Simulation summary

With BEEF-vdW, we obtain for RuW₃Ni₂Ag₂Al₈ [#69] (on the lattice of RuW3Ni2Cu2Al8) a theoretical bandgap energy of 0.00 eV.

Calculations on KBaGeO₃F [#187] with HSE06@PBE yield a theoretical bandgap energy of 4.58 eV.

With HSE06, we obtain for Cu2SnTe3 [Imm2] (+1% biaxial strain in the (010) plane) (remark: doubtful) a theoretical bandgap energy of 0.26 eV.

Calculations on Ti2Pt3S3Se7 [P3m1] with vdW-DF-cx yield a theoretical bandgap energy of 0.00 eV.

With HSE06, we obtain for BaNiF₆ [#166] a theoretical bandgap energy of 3.82 eV.

With r2SCAN, we obtain for TiMnIrPt [#47] (on the lattice of TiMnCoPt) (remark: doubtful: it relaxed to a cell whose proportions differ from the given one's by over 8%) a theoretical bandgap energy of 0.00 eV.

With HSE06, we obtain for ordered ZnS₀.₇₅Te₀.₂₅ [#6] a theoretical bandgap energy of 1.91 eV.

With LDA, we obtain for WMnFeAl [F-43m] a theoretical bandgap energy of 0.00 eV.

With PBEsol, we obtain for ZnAlAsSe [#160] a theoretical bandgap energy of 1.34 eV.

Measurements on unstrained Cu3SbSe4 (stannite type, I-42m) find a band gap of 0.3 eV (298 K). Calculations on famatinite-type Cu₃SbSe₄ (-2.25% biaxial strain in the (110) plane) with HSE06 yield a theoretical bandgap energy of 0.00 eV.

With r2SCAN+SOC, we obtain for Ti₂RuGe₂ [#127] a theoretical bandgap energy of 0.00 eV.

Calculations on Sc₂C [#164] with MN12-SX yield a theoretical bandgap energy of 0.00 eV.

With GLLB-SC, we obtain for BaCu₂O₂ [#141] (-1% uniaxial strain along [100]) a theoretical bandgap energy of 3.56 eV.

Calculations on BaGe₃O₄ [#190] with B3LYP yield a theoretical bandgap energy of 3.65 eV.

Calculations on ordered KCaAs₀.₂₅P₀.₇₅ [#25] with PBE0 yield a theoretical bandgap energy of 2.93 eV.

Calculations on Nb₆AlSnC₂ [#225] with HISS yield a theoretical bandgap energy of 0.00 eV.